compound, space group, case, theory, remark, result
anatase titanium dioxide, -, using the NbO₂ cell parameters, DFT-PBEsol, -, mean nearest-neighbour (NN) spacing 1.916 angstrom; mean bond length between the Ti site and its 6 nearest neighbours 1.981 angstrom
orthorhombic dicalcium cuprate, Immm, +3.6% [001]/[100] shear strain, DFT (r2SCAN), -, mean nearest-neighbour (NN) spacing 2.053 angstrom; min. O–1NN distance 1.896 angstrom; longest O bond length in the first coordination shell 1.943 angstrom
rhombohedral Li₂NbBiO₆, R3, "uniaxially strained by -2.4% along [11̄00], zero transverse strain", DFT-PBEsol, -, mean nearest-neighbour (NN) spacing 2.000 angstrom; min. Bi–1NN distance 2.055 angstrom; longest Bi bond length in the first coordination shell 2.210 angstrom
hexagonal Cr₂CN, P6̄m2, "uniaxially strained by -4.5% along [0001], zero transverse strain", DFT-PBE, -, mean nearest-neighbour (NN) spacing 1.989 angstrom; min. C–1NN distance 1.993 angstrom; longest C bond length in the first coordination shell 1.997 angstrom
Hf2TiVO8, P2/m, +3% shear strain between [001] and [010], DFT-PBE, -, mean nearest-neighbour (NN) spacing 1.978 angstrom; min. O–1NN distance 1.908 angstrom; longest O bond length in the first coordination shell 2.118 angstrom
Ni5Zn4Ga, P4/m, "-3.6% uniaxial strain along [001], other dimensions held", DFT-PBE, -, mean nearest-neighbour (NN) spacing 2.467 angstrom; min. Ni–1NN distance 2.454 angstrom; longest Ni bond length in the first coordination shell 3.038 angstrom
Ga3B2NP4, R3m, +6.75% shear strain between [0001] and [11-20], DFT (r2SCAN), -, mean nearest-neighbour (NN) spacing 1.991 angstrom; min. Ga–1NN distance 2.067 angstrom; longest Ga bond length in the first coordination shell 2.329 angstrom
lead selenide, -, "free-standing 2D crystal, in-plane strain: +2.4%, biaxial", DFT-PBE, -, mean nearest-neighbour (NN) spacing 2.797 angstrom; out-of-plane distance between the outermost atoms 2.860 angstrom; min. Se–1NN distance 2.797 angstrom; longest Se bond length in the first coordination shell 3.189 angstrom
NbSSe, -, "free-standing 2D crystal, uniaxial strain ε_yy = -1.5%, y in-plane and ⊥ shortest lattice vector", DFT-PBE, -, mean nearest-neighbour (NN) spacing 2.515 angstrom; out-of-plane distance between the outermost atoms 3.243 angstrom; min. Nb–1NN distance 2.467 angstrom; longest Nb bond length in the first coordination shell 2.624 angstrom; in-plane strain perpendicular to the loading direction 0.583 %
rock salt lithium bromide, Fm3̄m, +3.6% [001]/[110] shear strain, DFT-PBE, -, mean nearest-neighbour (NN) spacing 2.756 angstrom; min. Br–1NN distance 2.756 angstrom; longest Br bond length in the first coordination shell 2.756 angstrom
orthorhombic Pt₄Pd₂Si₃, Amm2, +1.12% [010]/[100] shear strain, DFT-PBE, -, mean nearest-neighbour (NN) spacing 2.457 angstrom; min. Si–1NN distance 2.393 angstrom; longest Si bond length in the first coordination shell 2.926 angstrom
monoclinic PtNi₃Ge₂Si₂, Pm, "(001) biaxial strain, ε_∥ = +4.5%, ε_⊥ = 0", DFT-PBEsol, -, mean nearest-neighbour (NN) spacing 2.374 angstrom; min. Si–1NN distance 2.284 angstrom; longest Si bond length in the first coordination shell 2.913 angstrom
Ti₂Te₃S, -, free-standing 2D crystal, DFT-PBEsol, -, mean nearest-neighbour (NN) spacing 2.572 angstrom; out-of-plane distance between the outermost atoms 3.802 angstrom; cell length a 3.385 angstrom; lattice constant b 6.261 angstrom; mean bond length between the Ti site and its 6 nearest neighbours 2.682 angstrom
hexagonal CoNi₂Cu, P6̄m2, using the RuNi₂Cu cell parameters, DFT-PBE, -, mean nearest-neighbour (NN) spacing 2.518 angstrom; mean bond length between the Co site and its 12 nearest neighbours 2.547 angstrom
tetragonal YScInN₃, I4mm, "(100) biaxial strain, ε_∥ = -3%, ε_⊥ = 0", DFT-PBE, -, mean nearest-neighbour (NN) spacing 2.234 angstrom; min. In–1NN distance 2.235 angstrom; longest In bond length in the first coordination shell 2.438 angstrom
orthorhombic TaWMo₂S₈, Imm2, "(010) biaxial strain, ε_∥ = +3.6%, ε_⊥ = 0", r2SCAN+D3(BJ), -, mean nearest-neighbour (NN) spacing 2.439 angstrom; min. Ta–1NN distance 2.459 angstrom; longest Ta bond length in the first coordination shell 2.482 angstrom
hexagonal TiReS₂Se₂, P6̄m2, using the WReS₂Se₂ cell parameters, PBE+D3(BJ), -, mean nearest-neighbour (NN) spacing 2.455 angstrom; mean bond length between the Ti site and its 6 nearest neighbours 2.519 angstrom
monoclinic GeSn₅O₆, Cm, using the CdSn₅O₆ cell parameters, DFT-PBE, -, mean nearest-neighbour (NN) spacing 2.192 angstrom; mean bond length between the Ge site and its 4 nearest neighbours 2.118 angstrom
rhombohedral RuCo₃Si₈, R3̄m, "uniaxially strained by +2.4% along [11̄00], zero transverse strain", DFT-PBE, -, mean nearest-neighbour (NN) spacing 2.327 angstrom; min. Co–1NN distance 2.275 angstrom; longest Co bond length in the first coordination shell 2.371 angstrom
rhombohedral NiAgCu₂, R3m, "uniaxially strained by +2% along [0001], zero transverse strain", DFT-PBE, -, mean nearest-neighbour (NN) spacing 2.578 angstrom; min. Ag–1NN distance 2.675 angstrom; longest Ag bond length in the first coordination shell 2.821 angstrom
rhombohedral RuNiAl₄, R3̄m, using the RuNiSi₄ cell parameters, DFT-PBEsol, -, mean nearest-neighbour (NN) spacing 2.353 angstrom; mean bond length between the Al site and its 10 nearest neighbours 2.607 angstrom
monoclinic Al₄GeO₈, C2/m, using the Ga₄GeO₈ cell parameters, DFT-PBEsol, -, mean nearest-neighbour (NN) spacing 1.845 angstrom; mean first-shell distance at the Al site 1.920 angstrom
spinel cadmium chromium sulfide, Fd3̄m, "(001) biaxial strain, ε_∥ = +1%, ε_⊥ = 0", DFT-PBE, -, mean nearest-neighbour (NN) spacing 2.449 angstrom; min. Cr–1NN distance 2.433 angstrom; longest Cr bond length in the first coordination shell 2.440 angstrom
orthorhombic CdPbS₂, Pmmn, using the MgPbS₂ cell parameters, DFT-PBEsol, -, mean nearest-neighbour (NN) spacing 2.689 angstrom; mean bond length between the Cd site and its 6 nearest neighbours 2.709 angstrom
10H-zinc sulfide, -, "(101̄0) biaxial strain, ε_∥ = +1.6%, ε_⊥ = 0", DFT-PBEsol, -, mean nearest-neighbour (NN) spacing 2.341 angstrom; min. Zn–1NN distance 2.340 angstrom; longest Zn bond length in the first coordination shell 2.352 angstrom
monoclinic TiCrN₂, P2/m, +1.5% [001]/[010] shear strain, DFT-PBEsol, -, mean nearest-neighbour (NN) spacing 2.025 angstrom; min. Ti–1NN distance 2.015 angstrom; longest Ti bond length in the first coordination shell 2.147 angstrom
monoclinic MgCd₂ZnTe₄, Cm, +3% [100]/[010] shear strain, DFT (r2SCAN), -, mean nearest-neighbour (NN) spacing 2.735 angstrom; min. Zn–1NN distance 2.654 angstrom; longest Zn bond length in the first coordination shell 2.711 angstrom
orthorhombic Si₇C₄Ge₃, Imm2, "(001) biaxial strain, ε_∥ = -3.6%, ε_⊥ = 0", DFT-PBEsol, -, mean nearest-neighbour (NN) spacing 1.961 angstrom; min. C–1NN distance 1.861 angstrom; longest C bond length in the first coordination shell 1.895 angstrom
rhombohedral AlBNAs, R3m, "(0001) biaxial strain, ε_∥ = -2.25%, ε_⊥ = 0", DFT-PBEsol, -, mean nearest-neighbour (NN) spacing 1.770 angstrom; min. N–1NN distance 1.572 angstrom; longest N bond length in the first coordination shell 1.572 angstrom
orthorhombic titanium orthosilicate, Cmmm, using the SnSiO₄ cell parameters, DFT-PBEsol, -, mean nearest-neighbour (NN) spacing 1.877 angstrom; mean bond length between the Ti site and its 6 nearest neighbours 1.993 angstrom
rhombohedral perovskite potassium niobate, -, -, DFT-PBEsol, doubtful, mean nearest-neighbour (NN) spacing 2.055 angstrom; min. NN distance for Nb 1.883 angstrom
hexagonal Li₂Fe₃TeO₈, P6₃mc, "(0001) biaxial strain, ε_∥ = +4.5%, ε_⊥ = 0", DFT-PBE, -, mean nearest-neighbour (NN) spacing 2.003 angstrom; min. O–1NN distance 1.909 angstrom; longest O bond length in the first coordination shell 2.224 angstrom